rhombohedral ordered InP0.5Sb0.5 (No. 160), -2.4% uniaxial strain along [1-100] by DFT-PBE → average transverse strain 0.674 %
Ge5Si2C (P3m1), +3% uniaxial strain along [11-20] by DFT-PBEsol → average transverse strain -0.657 %
Zn3Si2GeN6 (P31m), -0.8% uniaxial strain along [11-20] by DFT-PBE → average transverse strain 0.206 %
trigonal AlSc2Y3N6 (No. 156), +2.4% uniaxial strain along [11-20] by DFT-PBE → average transverse strain -0.550 %
trigonal AlGaAsSb (No. 156), +1.6% uniaxial strain along [0001] by DFT-PBE → average transverse strain -0.258 %
trigonal Ga2InAs2Sb (No. 156), +1.2% uniaxial strain along [1-100] by DFT-PBEsol → average transverse strain -0.303 %
rhombohedral Ni3PSn2Cl (No. 160), -2% uniaxial strain along [11-20] by DFT-PBE → average transverse strain 0.609 %
rhombohedral Al2Ga3InP6 (No. 146), +1% uniaxial strain along [1-100] by DFT-PBEsol → average transverse strain -0.241 %
Li2BiNbO6 (R3), +0.5% uniaxial strain along [0001] by DFT-PBEsol → average transverse strain -0.146 %
HfOs2 (P63/mmc), +1.5% uniaxial strain along [11-20] by DFT (r2SCAN) → average transverse strain -0.481 %
tetragonal HgCu2I4, -1.2% uniaxial strain along [110] by DFT-PBE → average transverse strain 0.325 %
hexagonal BN, -2.4% uniaxial strain along [11-20] by rev-vdW-DF2 → average transverse strain 0.188 %
Li4NiHg2Sn (R3m), -0.8% uniaxial strain along [0001] by DFT (r2SCAN) → average transverse strain 0.142 %
tetragonal CuS (No. 131), +1.6% uniaxial strain along [100] by DFT-PBEsol (remark: doubtful) → average transverse strain -0.293 %
tetragonal GaMnCu2Se4 (No. 82), +0.5% uniaxial strain along [001] by DFT-PBEsol → average transverse strain -0.210 %
rhombohedral AlGa6Sb7 (No. 160), +2.4% uniaxial strain along [0001] by DFT-PBE → average transverse strain -0.406 %
tetragonal Al2GaF9 (No. 123), -1.5% uniaxial strain along [110] by DFT-PBEsol → average transverse strain 0.499 %
tetragonal ordered Ga0.5Al0.5Bi (No. 115), +2% uniaxial strain along [001] by DFT-PBE → average transverse strain -0.659 %
rhombohedral Sb (No. 166), -1% uniaxial strain along [11-20] by DFT-PBEsol → average transverse strain 0.357 %
alpha-quartz SiO2, -1% uniaxial strain along [11-20] by DFT-PBEsol → average transverse strain 0.113 %
rhombohedral Al3GaP3As (No. 160), +2.4% uniaxial strain along [0001] by DFT (LDA) → average transverse strain -0.475 %
trigonal ordered In0.5Al0.5N (No. 156), +0.5% uniaxial strain along [0001] by DFT-PBEsol → average transverse strain -0.128 %
SrHfNi2Sb2 (R3m), +2% uniaxial strain along [1-100] by DFT-PBEsol → average transverse strain -0.668 %
tetragonal ordered HgSe0.5Te0.5 (No. 115), -4.5% uniaxial strain along [001] by DFT-PBE → average transverse strain 1.867 %